crystal, space group, system, functional, result
tetragonal Ba1 Li1 Sb1, "P4/nmm, No. 129", -, vdW-DF2, theoretical E_gap 0.46 eV
(100)-oriented tetragonal Ag2 K1 P1 Se4 surface, "I-42m, No. 121", t_film = 3.4 Å, DFT-HSE06, theoretical smallest valence-to-conduction band gap at the same k-point 2.975 eV